{"compound": "wurtzite AlN", "space_group": "P63mc", "system": "Y on Al's site next to interstitial H, charge 0, spin 1/2, about Cs symmetry, nucleus: Al with 4 N at 1.85 to 1.93 Å and 1 H at 2.00 Å, 2.0 Å from the atom with the most spin, mean of 2 alike", "method": "DD-PBE0 on HSE06 geometries", "remark": "this charge is never the stable one; the isotropic part lacks core polarization", "isotropic component of the aluminum-27 hyperfine interaction [MHz]": -9.48, "²⁷Al dipolar hyperfine coupling b (A_∥ = a_iso + 2b) [MHz]": 0.84}
{"compound": "alpha-Al2O3", "space_group": "R-3c", "system": "Hf on Al's site next to interstitial H, charge +1, spin 1/2, about C1 symmetry, nucleus: Al with 6 O at 1.84 to 2.01 Å, 3.49 Å from the atom with the most spin", "method": "hybrid DFT (HSE06)", "remark": "this charge is never the stable one; the isotropic part lacks core polarization", "isotropic component of the aluminum-27 hyperfine interaction [MHz]": 5.35, "²⁷Al dipolar hyperfine coupling b (A_∥ = a_iso + 2b) [MHz]": 1.02}